Computed values

scalar-relativistic r2SCAN gives an isolated pair of neutral K and Sc atoms (lowest electronic state found, classical scattering by the repulsive part of the potential, Sc striking K at rest, by laboratory energy) (remark: not checked against measurements) a nuclear stopping cross section (at 215 eV) of 384 eV Å², a nuclear stopping cross section (at 645 eV) of 641 eV Å², a nuclear stopping cross section (at 2150 eV) of 1020 eV Å² and a nuclear stopping cross section (at 6449 eV) of 1370 eV Å².
scalar-relativistic r2SCAN gives an isolated pair of neutral P and Sr atoms (lowest electronic state found, classical scattering by the repulsive part of the potential, P striking Sr at rest, by laboratory energy) (remark: not checked against measurements) a nuclear stopping cross section (at 135 eV) of 210 eV Å², a nuclear stopping cross section (at 406 eV) of 367 eV Å², a nuclear stopping cross section (at 1354 eV) of 577 eV Å² and a nuclear stopping cross section (at 4061 eV) of 816 eV Å².
scalar-relativistic r2SCAN gives a neutral Li atom interacting with a neutral Be atom in vacuum (lowest-energy state found, classical scattering from the repulsive branch, Be incident on Li at rest, as a function of laboratory energy) (remark: not checked against measurements) a nuclear stopping cross section (at 230 eV) of 77.4 eV Å², a nuclear stopping cross section (at 690 eV) of 90.8 eV Å² and a nuclear stopping cross section (at 2299 eV) of 77.9 eV Å².
scalar-relativistic r2SCAN gives an isolated pair of neutral Ne and Re atoms (lowest electronic state found, classical scattering by the repulsive part of the potential, Ne striking Re at rest, by laboratory energy) (remark: not checked against measurements) a nuclear stopping cross section (at 111 eV) of 65.2 eV Å², a nuclear stopping cross section (at 333 eV) of 116 eV Å², a nuclear stopping cross section (at 1108 eV) of 203 eV Å² and a nuclear stopping cross section (at 3325 eV) of 305 eV Å².